DFT results

double perovskite O₆SbSmSr₂, at T = 300 K | r²SCAN | lattice thermal conductivity (a): 2.9 W/(m K) | lattice thermal conductivity (b): 2.9 W/(m K) | lattice thermal conductivity (c): 2.8 W/(m K)
BaO₁₂Sr₃Zr₄ (space group Pm, No. 6), at T = 300 K | r²SCAN | lattice thermal conductivity: 2.7 W/(m K) | isotopically pure lattice thermal conductivity: 2.7 W/(m K) | lattice thermal conductivity in 100 nm grains: 2.2 W/(m K) | lattice thermal diffusivity: 1.1 mm²/s | isochoric heat capacity: 2.42 MJ/(m³ K) | heat capacity weighted anharmonic linewidth percent of frequency: 3.8
MnS₈V₃ (space group P6₃mc, No. 186), at T = 300 K | r²SCAN | lattice thermal conductivity (a): 3.9 W/(m K) | lattice thermal conductivity (b): 3.9 W/(m K) | lattice thermal conductivity (c): 4.1 W/(m K)
β′-MoO3 (space group P21/c), at 600 K | r²SCAN | lattice thermal conductivity: 2.9 W/(m K) | isotopically pure lattice thermal conductivity: 2.9 W/(m K) | lattice thermal conductivity in 100 nm grains: 2.8 W/(m K) | lattice thermal diffusivity: 1.0 mm²/s | isochoric heat capacity: 2.79 MJ/(m³ K) | heat capacity weighted anharmonic linewidth percent of frequency: 5.2